Within PBEsol on r2SCAN geometries, cobalt diffusion by exchange with a vacancy in TiTaN2 (space group I4_1/amd, tetragonal) (ordered alloy, substitutional on the N site, paired with a N vacancy) (remark: the same calculation in r2SCAN missed its lab check; diffusion in real samples may be far faster) is found to have an activation energy of diffusion with equilibrium vacancies (against N2) of 4.54 eV.

Within ωB97M-V//ωB97X-D3(BJ), the gas-phase dissociative ionization e⁻ + ZnEt(OSiH3) → ZnEt + SiH3O⁺ (rearranged) + 2 e⁻ (remark: not checked against measurements) is found to have a thermochemical threshold energy at 0 K of 10.74 eV.

the gas-phase reaction ZnMe(NiPr2) → ZnMe + NiPr2 was studied in a collision-limit estimate on PBE0-D3(BJ) (remark: not checked against measurements), where its log10 of an upper bound on the high-pressure rate constant in s⁻¹ (200 °C) equals -12.9, its log10 of an upper bound on the high-pressure rate constant in s⁻¹ (300 °C) equals -7.3 and its log10 of an upper bound on the high-pressure rate constant in s⁻¹ (400 °C) equals -3.5.

Tris(dimethylamino)(methyl)silane adsorbed on non-crystalline HfO2 with 6.7 surface OH groups per square nanometer (1.19 nm² periodic slab model) was studied in HSE06-D3(BJ)//r2SCAN+rVV10 (remark: not checked against measurements; one patch of a glass that a learned potential made), where its molecular adsorption energy (negative if bound) equals -1.34 eV.